DFT results

- InGaNSb (R3m), (11-20) surface, 5.8 Å film: PBEsol (remark: doubtful) density of states within about 0.2 eV of the Fermi level 0.143 states/eV per atom
- monoclinic WP2 (100) surface, 3.7 Å thick layer: AM05 (remark: doubtful) density of states within about 0.2 eV of the Fermi level 0.391 states/eV per atom